Crystal, Space group, Case, Theory, Remark, Result
Ta2RuAl3, "P6_3/mmc, no. 194", "(10-10) face, 4.4 Å film", HSEsol+SOC, -, average DOS within approximately ±0.2 eV of the Fermi level 0.383 states/eV per atom
Ba2O, "P4/nmm, no. 129", "(100) face, 5.1 Å film", r2SCAN, -, average DOS within approximately ±0.2 eV of the Fermi level 1.087 states/eV per atom
Ni6Cu3Sn2Sb, "P-3m1, no. 164", "Au dopant on a Ni site (next to 4 Cu, 1 Sb and 3 Sn), 1 in 24", HSE12s, -, average DOS within approximately ±0.4 eV of the Fermi level 0.335 states/eV per atom
MgZrN2, "I4_1/amd, no. 141", "(110) face, 14.1 Å film", r²SCAN+rVV10, -, VBM depth below vacuum 4.0 eV
PdNiIn3, "P-3m1, no. 164", "(11-20) face, 8.9 Å film", r2SCAN, -, average distance from each atom to its closest neighbor 2.645 angstrom; film thickness t from the outermost nuclear positions 7.189 angstrom; shortest interatomic distance 2.574 angstrom
PbSn4Se5, C2/m, "(100) surface, 12.2 Å film", r2SCAN, "doubtful: the cells may differ in a second way, such as a distortion that only some of them made, so their differences needn't come from the stated change", average distance from each atom to its closest neighbor 2.772 angstrom; film thickness t from the outermost nuclear positions 11.89 angstrom; shortest interatomic distance 2.729 angstrom
YNi2SiP, "I4mm, no. 107", -, vdW-DF-cx, -, V/N 14 A^3/atom
FePtCu, "Imm2, no. 44", "neutral vacancy on the Pt sublattice, 27-atom cell, from the pure elements", SOGGA, doubtful: it includes the strain energy of another functional's geometry, formation energy E_f 2.8 eV
Zr3TaS8, R-3m, "sheet, 3 layers", BEEF-vdW, -, E_vac − EF 5.6 eV
ordered Sn0.25Si0.75, "C2/m, no. 12", -, PBEsol, -, average DOS within approximately ±0.4 eV of the Fermi level 0.222 states/eV per atom
ZrTi2N3, "P-3m1, no. 164", -, r2SCAN, -, unit-cell parameter a 3.081 angstrom; c-axis length 15.09 angstrom
Mg5Zr4, I4/mmm, "(101) surface, 7.6 Å film", r²SCAN+SOC, doubtful: it includes the strain energy of another functional's geometry, surface formation energy 1.4 J/m^2
magnetite (Fe3O4), "Fd-3m, no. 227", "Cl dopant on an O site, 1 in 16", HSE06, -, average DOS within approximately ±0.4 eV of the Fermi level 0.124 states/eV per atom; spin polarization around the Fermi energy -100 %; net spin magnetisation per cell 55 μB; largest on-site spin moment 4.182 μB
Zr3Fe2Rh, -, "slab model of the (110) surface, about 9 Å thick ({110} on the underlying cubic axes), with Ru for the outermost Fe", PBEsol, -, average distance from each atom to its closest neighbor 2.670 angstrom; thickness d from the bottommost to the topmost atom 6.987 angstrom; substituent–host nearest-neighbor distance in the film 2.575 angstrom
Heusler MnCo2Si, "Fm-3m, no. 225", "Ir dopant on a Mn site, 1 in 8", PET-OMat-S (machine-learned potential), -, substitutional energy 1.8 eV
Mg2La3In, "P4/mmm, no. 123", "(110) face, 13.8 Å film", PBEsol, -, E_vac − EF 3.3 eV
Co2HfSi2, "I4/mmm, no. 139", "Li dopant on a Hf site, 1 in 5", LDA, -, average DOS within approximately ±0.4 eV of the Fermi level 0.527 states/eV per atom
Li, "Immm, no. 71", "Hf on a lattice site, 1 in 48", r2SCAN, -, average DOS within approximately ±0.4 eV of the Fermi level 0.485 states/eV per atom
TaMoSi, "P-62m, no. 189", "(10-10) face, 6.0 Å film", r2SCAN, -, calculated bandgap 0.0 eV
Ag2BiSbSe4, "Imma, no. 74", "(110) face, 8.6 Å film", SG4, doubtful: it includes the strain energy of another functional's geometry, surface formation energy 0.3 J/m^2
Y2AgCu4Ga3, P-4m2, "neutral Ga vacancy (5-fold site), 30-atom cell", HISS, -, average DOS within approximately ±0.4 eV of the Fermi level 0.406 states/eV per atom
La5Rh2Bi, "Fmmm, no. 69", -, PBEsol, -, calculated E_LUMO − E_HOMO 0.000 eV
Pb3Sn3SeTe5, "P2/m, no. 10", "Bi dopant on a Pb site (next to 6 Te), 1 in 6", r2SCAN, -, calculated E_LUMO − E_HOMO 0.000 eV
ordered Hf0.5Zr0.5CuSn2, "P4mm, no. 99", "neutral Zr antisite on the Cu site, 32-atom cell, from the pure elements", PET-OMAD-S (machine-learned potential), -, formation energy E_f 0.7 eV